Within HISS+SOC, a (11-20)-oriented Cd2MgSSe2 surface [P3m1] (film thickness 9.7 Å) is found to have a calculated energy gap of 1.10 eV.

Within AM05, the neutral N self-interstitial (N_{i}) in FeCa6N5 [P6_3/mcm] (periodic cell with 24 atoms) is found to have a near-Fermi-level density of states (DOS, window half-width ≈ 0.4 eV) of 0.309 states/eV per atom, a spin polarization near EF of -6.95 %, a cell spin magnetic moment of 4.227 μ_B and a largest atomic spin magnetic moment of 1.794 μ_B.